DFT (PBEsol) run on rutile TiO2, (001) film at -3% biaxial strain, space group P42/mnm, the ideal rutile cell's axes a ≤ b (remark: the same calculation in r2SCAN+rVV10 missed its lab check; r2SCAN+rVV10 missed a lab check of how strain shifts anatase's soft mode; undoped rutile TiO2 comes out much too soft) finished: a-axis soft-mode frequency = 128 cm⁻¹, soft-mode frequency along the b axis = 128 cm⁻¹, soft-mode wavenumber along c = 115 cm⁻¹, proportion of the ionic dielectric response along a arising from the soft phonon = 0.96, relative contribution of the soft mode to the lattice dielectric constant along b = 0.96, fractional soft-mode contribution to ε_ion along c = 1
RPBE at r²SCAN's lattice run on 4H-silicon carbide, H-C pair (H_i–C_Si), 4H polytype, charge -1, Cs symmetry, local vibrational mode: the highest of 3, mainly a stretch of C-H (remark: rough, as the stretch pulls hard on its neighbours) finished: harmonic vibrational frequency = 2444 cm⁻¹
r²SCAN+rVV10//rev-vdW-DF2 run on Ni2Si (Pnma), (100) surface, outer planes as cut: Ni/Si/Si/Ni at depths of 0.0/0.2/0.6/0.8 Å, axes: 5.0 × 3.7 × 7.0 Å (remark: not checked against measurements) finished: surface energy σ (at mid-range chemical potentials) = 2.24 J/m^2
DFT (r2SCAN) run on heavily doped Si (Fd-3m) with Al substituting for 1.85% of the host atoms (9.2×10²⁰ cm⁻³), neutral dopants on a regular lattice, r2SCAN cell of the dopant-free crystal (remark: not checked against measurements) finished: change in the hole Fermi energy due to spin-orbit coupling (measured down from the valence band edge, rigid-band undoped host, same hole count) = 0.015 eV
DFT (LDA) run on rutile TiO2 with 2 Al_Ti and 1 V_O per 24-f.u. cell, lowest arrangement found, stress-free, space group Amm2, the ideal rutile cell's axes a ≤ b, single domain at 0 K and fixed strain (remark: the same calculation in r2SCAN+rVV10 missed its lab check; functionals disagree over twofold along one direction; functionals disagree on whether it's polar; the cell is polar, so this may be a frozen ferroelectric's response; undoped rutile TiO2 comes out much too soft) finished: ⟨ε_s⟩ = 170, ε_s along a = 110, static κ along the b axis = 110, c-axis static dielectric constant = 290
DFT (r2SCAN) run on wurtzite GaN co-doped with Li (8.33% of cation sites) and Nb (8.33% of cation sites), zero external stress, single Ga40Li4Nb4N48 SQS cell, concerted ferroelectric switching via layered hexagonal geometry (remark: not checked against measurements) finished: ΔE_sw (switching barrier) = 277.8 meV per formula unit, relative energy of the reversed state (initial state = 0, dopants not redistributed) = -5.9 meV per formula unit, switched charge density along c divided by two (P_s) = 122.7 μC cm⁻²
hybrid DFT (HSE06) run on cubic boron arsenide (F-43m, No. 216), H interstitial (H_i), q = -1 (remark: from a small supercell, whose images affect the defect strongly) finished: minimum principal value of the onsite force-constant tensor Φ_ii of the hydrogen atom = 5.2 eV/Å², intermediate principal value of the onsite force-constant tensor Φ_ii of the hydrogen atom = 5.2 eV/Å², on-site force constant of H along the stiffest direction = 20.8 eV/Å²
scalar-relativistic r²SCAN run on isolated system of one neutral nickel atom and one neutral rhodium atom, lowest state found, a positive value means Rh is the positive end of the dipole finished: net electric dipole at a pair distance of 1.3 Å = 1.82 D, net electric dipole at a pair distance of 1.4 Å = 1.53 D, net electric dipole at a pair distance of 1.5 Å = 0.62 D, net electric dipole at a pair distance of 1.6 Å = 0.68 D, net electric dipole at a pair distance of 1.8 Å = 0.57 D, net electric dipole at a pair distance of 2 Å = 0.48 D
HSE06 on r²SCAN+rVV10 geometries run on wurtzite AlN co-doped with Mg (33.3% of cation sites) and Ta (16.7% of cation sites), σ = 0, Al24Mg16Ta8N48 SQS (one configuration), lowest path found for P reversal of 48 f.u., no constraint on the path (remark: not checked against measurements; the saddle is unconfirmed) finished: ΔE_sw (switching barrier) = 9.6 meV per formula unit
DFT (r2SCAN) run on a regular Hf-O bond near the interface of HfO2/nitrided SiO2 on Si(001), 1.1 Å into the amorphous SiO2 from interface 2, the first interface of SiO2 with HfO2, total charge 0, reaction: Hf-O + H2O → Hf-OH + H-O (remark: one path at one site in one model; no saddle lies above both ends; not checked against measurements) finished: apparent activation energy relative to the separated neutral site and gas-phase H2O = 1.72 eV
PBEsol + Landauer transport run on bcc V(110)/fcc Rh(111) interface, ordered bottom → top, strained ≤2.5%, close-packed directions in parallel (remark: the same calculation in r2SCAN missed its lab check; an idealized interface; its magnetic state is unsure) finished: area-specific resistance = 0.652 fΩ m², 1 − T̄ for electrons incident from the lower V (T̄ = mean transmission probability) = 57.8 %, average reflection probability R for electrons incident from the upper Rh side = 59.2 %, Landauer conductance divided by cross-sectional area = 0.8967 ×10¹⁵ S/m²
HSE06 ΔSCF on r²SCAN+rVV10 geometries run on bare AlN (10-10) substrate, surface Al atom (bonded to 3 N, and to F of the adsorbate; 0.1 Å above the adsorbate-free surface's top heavy atom) beside reacted CF2 (split into CF (on Al and N) and F (on Al)), coverage = 1.08/nm2 (remark: its lab check passed, but had no case like this; other products may be lower) finished: Al 2p3/2 CLS relative to the substrate component = 0.92 eV
rev-vdW-DF2 run on adsorbed H atom on O-precovered Mo(110), O precoverage 14.3 × 10¹⁴ cm⁻², A = 1.12 nm² (remark: this method missed its lab check on clean surfaces; the layer rearranges into a higher form than its reference, and a lower one may exist; an adsorbed atom has sunk below the surface; the search may have missed a lower arrangement of the layer) finished: reaction energy of formation from gaseous H2 = 1.04 eV, change in adsorption energy relative to the clean surface (positive = weaker binding) = 1.75 eV
r²SCAN-D4//ωB97X-D3(BJ) run on gas-phase ion-pair formation e⁻ + ZrCl2(NEt2) → ZrCl2⁻ + NEt2⁺ (rearranged) + e⁻ (remark: not checked against measurements) finished: thermochemical threshold E_th(0 K) = 7.87 eV
PBEsol (partly with r²SCAN force constants) + T-matrix and Boltzmann transport run on MgO (Fm-3m), Sr on Mg's site, neutral, 1e20 defects/cm³ (remark: the same calculation in r2SCAN missed its lab check) finished: average inverse relaxation time for phonon-defect scattering at 2 THz (force-constant change ΔK only) = 0.27 ns⁻¹, average inverse relaxation time for phonon-defect scattering at 3 THz (force-constant change ΔK only) = 1.4 ns⁻¹, average inverse relaxation time for phonon-defect scattering at 4 THz (force-constant change ΔK only) = 4.9 ns⁻¹, average inverse relaxation time for phonon-defect scattering at 6 THz (force-constant change ΔK only) = 37 ns⁻¹, average inverse relaxation time for phonon-defect scattering at 8 THz (force-constant change ΔK only) = 110 ns⁻¹, average inverse relaxation time for phonon-defect scattering at 12 THz (force-constant change ΔK only) = 180 ns⁻¹
r²SCAN+rVV10 run on CoCp(CO)2 adsorbed on Si0.5Ge0.5(100)-(2×1), with one H on each dimer atom, coverage 0.82 per nm², intact (remark: one random arrangement of the alloy) finished: surface distortion energy = 0.01 eV, distortion energy of the adsorbate, E_dist,ads = 0.00 eV, interaction energy (E_int) of the distorted fragments, adsorbate and surface = -0.45 eV, dispersion component of the adsorption energy from the nonlocal correlation functional = -0.34 eV